{"compound": "BiGaO3", "space_group": "R-3", "method": "HISS", "conduction-band effective mass [m_e]": 0.92}